First-principles data

## Al4ZrSiO10 (space group Amm2, #38)
optB86b-vdW results
reciprocal of the direction-averaged inverse hole effective mass: 1.337 m_0

## Zn3Al5 (space group R-3m)
DFT-HSE06 results
DOS within ~0.4 eV of EF: 0.284 states/eV per atom
Γ-point frequency of the computational cell's topmost phonon branch: 333.1 cm⁻¹

## KNa2VSe4 (space group I-42m, #121), (100) surface plane, 3.7 Å thin film
DFT-PBEsol results
surface energy σ: 0.25 J/m²

## Ta4CuGa (space group I422), Co substituting for Cu, 1 in 4
r²SCAN+rVV10 results
DOS within ~0.4 eV of EF: 0.700 states/eV per atom

## Ti2NiSi2 (space group P4/mbm, #127)
DFT-r2SCAN results
elastic constant C33: 254.8 GPa
elastic constant C44: 137.0 GPa
Hill-averaged Poisson ratio: 0.234
longitudinal wave speed cL in a polycrystal: 7.910 km s⁻¹
transverse acoustic velocity vT in polycrystalline form: 4.660 km s⁻¹
Debye temperature (elastic): 642.0 K

## Mg2InN (space group P63/mmc), (11-20) surface, 4.8 Å film
DFT-r2SCAN results
mean nearest-neighbour distance: 2.285 Å
vertical distance between the film's topmost and bottommost nuclei: 3.325 Å
shortest interatomic contact: 1.972 Å

## post-titanite CaGe2O5
DFT-PBEsol results
heat of formation: -2.18 eV/atom

## LaGaSe2 (space group Pmc21, #26), (110) surface plane, 10.2 Å thin film
DFT-r2SCAN results
electron affinity (EA): 3.43 eV

## ordered Sn0.25Si0.5Ge0.25Se2 (space group C2, #5)
DFT-PBEsol results
reciprocal of the direction-averaged inverse hole effective mass: 0.481 m_0
shear modulus (VRH average): 11.50 GPa
VRH Young's modulus: 28.58 GPa
Γ-point frequency of the computational cell's topmost phonon branch: 446.9 cm⁻¹
mixing energy relative to SnGe3Se8 and SnSi3Se8 in the C2 structure: -5.241 meV atom⁻¹
Hill-averaged Poisson ratio: 0.243

## Li2MgIn (space group Fm-3m), Cu substituting for Li, 1 in 16
DFT-r2SCAN results
length of lattice vector a: 6.636 Å
average distance from the dopant site to its 8 nearest neighbors: 2.806 Å
volume change per atom: -1.691 %

## AgCuAl2Se4 (space group I-42m, #121), (100) surface plane, 14.0 Å thin film
PET-OMat-S (machine-learned potential) results
surface energy σ: 0.79 J/m²

## SrH4N2 (space group I41/amd), (001) surface, 8.2 Å film
DFT-HSE06 results
surface energy σ: 0.36 J/m²

## Sr3SeF3 (space group R-3), O substituting for F, 1 in 12
DFT-r2SCAN results
theoretical largest Eg near the Fermi energy: 1.528 eV
theoretical occupied-unoccupied gap: 0.000 eV

## HfCrAl4 (space group Pmma, #51), (001) surface plane, 6.6 Å thin film
DFT-r2SCAN results
remark: doubtful
spin polarization around the Fermi energy: -4.58 %

## RhAsS (space group P213, #198)
DFT-HSE06 results
theoretical electronic band gap: 1.92 eV
measured: RhAsS (phase not stated): band gap = 1.2 eV

## Ca2SnO4 (dicalcium stannate) (space group Pbam, #55), Ca-site Zn (Zn_Ca), on 1 of 8 sublattice sites
PET-OMat-S+D3(BJ) (machine-learned potential) results
ΔE_sub: 4.21 eV

## GaAl2PAs2 (space group Immm, #71)
r²SCAN+D3(BJ) results
DOS within ~0.2 eV of EF: 0.378 states/eV per atom

## beta-osmium tetraphosphide (space group P-1, #2)
DFT-r2SCAN results
length of lattice vector a: 4.731 Å
lattice constant b: 7.174 Å
unit-cell edge length c: 7.563 Å
density: 6.670 g/cm^3
mean nearest-neighbour distance: 2.208 Å
mean separation ⟨d⟩ between osmium and its 6 closest neighbors: 2.380 Å
measured: density = 6.73 g/cm³ (h (triclinic), 298 K, X-ray density)

## Pd3Ni (space group P63/mmc, #194)
DFT-r2SCAN results
average volume per atom: 14.1 Å³/atom

## Sc2PtPd (space group Fm-3m, #225)
TM results
DOS within ~0.4 eV of EF: 0.660 states/eV per atom

## VPd5Cu4 (space group P4/mmm), (110) surface, 8.5 Å film
DFT-PBEsol results
E_vac − EF: 5.00 eV

## L12 Fe3Pt (space group Pm-3m), Re substituting for Fe, 1 in 24
PBEsol+DMFT results
long-time d-shell moment in the paramagnet (maximum over sites): 2.118 Bohr magnetons
max. instantaneous d moment: 2.553 Bohr magnetons

## Sn3PtS8 (space group R-3m, #166)
rev-vdW-DF2 results
average volume per atom: 22.6 Å³/atom

## ordered BaCaSnAs0.5P1.5 (space group Cm, #8)
MACE-MPA-0 (machine-learned potential) results
transverse acoustic velocity vT in polycrystalline form: 2.038 km s⁻¹
Debye temperature (elastic): 220.1 K

## AgTeI (space group C2/m, #12)
LAK results
remark: doubtful: it includes the strain energy of another functional's geometry
heat of formation: -0.31 eV/atom

## Fe5Pt4Ni (space group Pmmm, #47), (110) surface plane, 8.6 Å thin film
DFT-PBEsol results
E_vac − EF: 5.13 eV

## ordered In0.5Ga0.5Se0.75Te0.25 (space group Pm, #6), two-dimensional structure, 1 layer thick
PET-OMAD-S+D3(BJ) (machine-learned potential) results
cleavage energy: 0.44 J/m²

## RhPdNiAl (space group F-43m, #216), (110) surface plane, 8.4 Å thin film
SevenNet-l3i5 (machine-learned potential) results
surface energy σ: 1.59 J/m²

## YHSe2, neutral missing Se atom (v_Se) (4-fold site) in a sheet, 32-site supercell
DFT-r2SCAN results
thickness excluding van der Waals radii: 6.871 Å
average nearest-neighbor outward relaxation at the defect site: -0.023 Å
largest displacement of a host atom: 0.391 Å

## WCoPt2 (space group I4/mmm, #139)
EAM (force field) results
shear modulus (VRH average): 47.24 GPa
VRH Young's modulus: 133.0 GPa
elastic constant C11: 253.1 GPa
elastic constant C12: 236.0 GPa
elastic constant C13: 220.0 GPa
elastic constant C33: 310.0 GPa

## TaNb2N3 (space group P-3m1, #164), N-site O (O_N) (site 4 of 4), on 1 of 24 sublattice sites
DFT-HSE06 results
ΔE_sub: -0.76 eV

## Hf3SnO8 (space group C2/m, #12), neutral missing Hf atom (v_Hf) (site 1 of 2), 36-site supercell
DFT-r2SCAN results
total spin moment per cell: 4 Bohr magnetons
largest local spin magnetic moment μ_spin: 0.825 Bohr magnetons